Calculated properties

Within r2SCAN+rVV10 and r2SCAN, TeSe5 in C2, #5 (remark: signs depend on the cell's orientation) is found to have a piezoelectric stress coefficient (e14) of -0.01 C/m², a piezoelectric stress coefficient (e16) of 0.50 C/m², a piezoelectric stress coefficient (e21) of 0.48 C/m², a piezoelectric stress coefficient (e22) of -0.99 C/m², a piezoelectric stress coefficient (e23) of -0.17 C/m² and a piezoelectric stress coefficient (e25) of 0.17 C/m².
GaCsH4 in Pnma, #62 was studied in r²SCAN, where its highest phonon frequency equals 1858 cm-1, its highest longitudinal phonon frequency at gamma equals 1858 cm-1, its mean phonon frequency equals 686 cm-1, its Debye temperature of the mean phonon frequency equals 1316 K, its widest phonon gap equals 924 cm-1 and its zero point energy equals 127.5 meV/atom.
ZnSr2PN in P2_1/m, #11 was studied in r²SCAN, where its vibrational free energy (50 K) equals 38 meV/atom, its vibrational free energy (100 K) equals 35 meV/atom, its vibrational free energy (200 K) equals 18 meV/atom, its vibrational free energy (298 K) equals -10 meV/atom, its vibrational free energy (600 K) equals -134 meV/atom and its vibrational free energy (1000 K) equals -358 meV/atom.
Within r²SCAN, Gd2Ba2Si4O13 in C2/c, #15 (at 600 K) is found to have a frequency below which heat is carried (50%) of 48 cm-1 and a frequency below which heat is carried (90%) of 326 cm-1.
IrSbS in Pca2_1, #29 (at 300 K) was studied in r²SCAN, where its lattice thermal conductivity within one 100 nm grain (a) equals 9.6 W/(m K), its lattice thermal conductivity within one 100 nm grain (b) equals 8.2 W/(m K) and its lattice thermal conductivity within one 100 nm grain (c) equals 11 W/(m K).
B2 ZnY in Pm-3m, #221 was studied in r²SCAN, where its mean on site force constant (Y) equals 82 N/m and its mean on site force constant (Zn) equals 48 N/m.
Within r2SCAN+U, Ru2CoBa3O9 in Cmcm, #63 (at 300 K) is found to have a lattice thermal conductivity within one 100 nm grain (a) of 2.6 W/(m K), a lattice thermal conductivity within one 100 nm grain (b) of 2.7 W/(m K) and a lattice thermal conductivity within one 100 nm grain (c) of 2.5 W/(m K).
Within r²SCAN, BeAs2 in C2/c, #15 is found to have a Frohlich binding (hole) of 1 meV and a Frohlich binding (electron) of 1 meV.